Calculated properties

With r²SCAN, we obtain for Ir (fcc) sigma-7 (321)[-111] symmetric tilt grain boundary with Cl solute (replacing the least crowded iridium atom, one solute atom for every 0.83 nm²) (remark: this method missed its lab check) an energy of the segregated solute minus that of the solute on a substitutional site in bulk Ir of -2.24 eV.